First-principles data

Pb8S5SeTe2 (space group P2/m, monoclinic), neutral Pb vacancy (next to 3 S, 2 Se and 1 Te), 32-atom cell, from the pure elements by r2SCAN+rVV10 => defect formation energy 2.50 eV
SrP4 (space group P2_1/c, monoclinic), neutral P vacancy (3-fold site), 30-atom cell, P-rich by PBEsol => defect formation energy 1.31 eV
BaAgO2 (space group P4/mmm), neutral Ba vacancy, 32-atom cell, from the pure elements by WC (remark: doubtful: it includes the strain energy of another functional's geometry) => defect formation energy 8.32 eV
Tl2Fe3S4 (space group C2/m, monoclinic), neutral Fe vacancy (site 1 of 2), 36-atom cell, from the pure elements by SevenNet-l3i5 (machine-learned potential) => defect formation energy 0.57 eV
Ta2Nb2As5P3 (space group Cm, monoclinic), neutral As self-interstitial, 36-atom cell, from the pure elements by MS0 (remark: doubtful: it includes the strain energy of another functional's geometry) => defect formation energy 4.22 eV
ZrZn3 (space group Pm-3m, cubic), neutral Zn vacancy, 32-atom cell, Zr-rich by HSE06 (remark: doubtful: it includes the strain energy of another functional's geometry) => defect formation energy 1.42 eV
MoSeTe (space group P63mc), neutral Mo vacancy, 24-atom cell, from the pure elements by MACE-MPA-0 (machine-learned potential) (remark: doubtful: it includes the strain energy of another functional's geometry) => defect formation energy 2.81 eV
Ti4GeC2P (space group P-6m2, hexagonal), neutral Ti vacancy (site 1 of 2), 32-atom cell, from the pure elements by PET-OMat-S (machine-learned potential) => defect formation energy 5.16 eV
Sr2AuAl (space group R3m), neutral Sr vacancy (site 2 of 2), 52-atom cell, from the pure elements by r²SCAN => defect formation energy 2.00 eV
HfSn2S6 (space group P-3m1, trigonal), neutral Li interstitial, 36-atom cell, from the pure elements by HSE06+D3(BJ) (remark: doubtful: it includes the strain energy of another functional's geometry) => defect formation energy -1.73 eV
Ta9VGe6 (space group Amm2), neutral Ta vacancy (next to 6 Ge, 7 Ta and 1 V), 32-atom cell, from the pure elements by HSE06 (remark: doubtful: it includes the strain energy of another functional's geometry) => defect formation energy 1.08 eV
Li2TaO3 (space group C2/m, monoclinic), neutral Ta vacancy, 36-atom cell, from the pure elements by WC (remark: doubtful: it includes the strain energy of another functional's geometry) => defect formation energy -0.36 eV